{"compound": "In₃Se₂", "space_group": "R3̄m, #166", "method": "DFT (r2SCAN)", "DOS within ~0.2 eV of EF [states/eV per atom]": 0.235}
{"compound": "ordered Mg₀.₄Cd₀.₆Se", "space_group": "I4̄m2, #119", "method": "CHGNet 0.3.0 (machine-learned potential)", "average volume per atom [A^3/atom]": 29}
{"compound": "β-SnCsBr₃", "system": "+1.5% biaxial strain parallel to (001)", "method": "M06-2X", "computed bandgap [eV]": 3.4}
{"compound": "Al₂AgCuTe₄", "space_group": "P1, #1", "system": "+1% biaxial strain parallel to (001)", "method": "hybrid DFT (HSE06)", "longest Al bond length in the first coordination shell [Å]": 2.827, "out-of-plane strain normal to (001) [%]": -0.740}